Simulation summary

Cu2CdHfSe2Te2 in Fmm2, -0.5% biaxial strain in the (001) plane by r2SCAN (remark: without LO-TO splitting) => highest Γ-point phonon frequency 228 1/cm